DFT results

Compound	Case	Functional	Remark	Result
P6₃mc phase of GaN with 2.08% of its nitrogen atoms replaced by oxygen (9.2×10²⁰ cm⁻³)	periodically repeated neutral dopants, lattice constants fixed at the undoped r2SCAN values, no SOC	LAK on r²SCAN geometries	the same calculation in HSE06 missed its lab check	calculated change in the band gap (undoped host with as many electrons in jellium) -0.016 eV; rise of the absorption edge (undoped host with as many electrons in jellium) 1.277 eV; optical effective mass (undoped host with as many electrons in jellium) 0.419 m_e; unscreened plasma energy (undoped host with as many electrons in jellium) 1.74 eV
the aqueous reaction H3PO4 + Ge(OH)3(OSiH3) → P(O)(OH)2(OGe(OH)3) + SiH3(OH)	undissociated molecules at 1 mol/L in pure water, no explicit solvent	ωB97M-V/C-PCM//B3LYP-D4	checked against only a few measurements	Gibbs energy of reaction at 25 °C 9.4 kJ/mol